Calculated properties

Task: estimate the DFT-r2SCAN result for the (11-2) Ag11 Al11 Be2 Te24 surface [C2].
Answer: surface energy per unit area 0.35 J m-2

Q: What does DFT-r2SCAN give for As1 Ir3 P1 [I4/mmm]?
A: The magnetization M is 0.00 μB/atom.

Task: estimate the G0W0 with spin-orbit coupling result for Hg1 Mo2 Te4 [P-3m1].
Answer: calculated band gap 1.03 eV

Task: estimate the DFT-r2SCAN result for Ca3 O1 Zn1 [Pm-3m].
Answer: shear modulus G 32 GPa and modulus of elasticity 79 GPa